{"compound": "reaction Cu(Me-amd)* → Cu* + Me-amd* on Al/Cu-terminated θ-CuAl2(101)", "system": "Me-amd: N,N'-dimethylacetamidinate", "method": "rev-vdW-DF2", "remark": "this method puts whole depositions too far uphill", "energy change of the surface reaction, each species adsorbed on its own [eV]": 0.11}